DFT results

At the r2SCAN level, Sc3GeAs2 (Immm) shows a ΔH$_{f}$ of -1.3 eV/atom.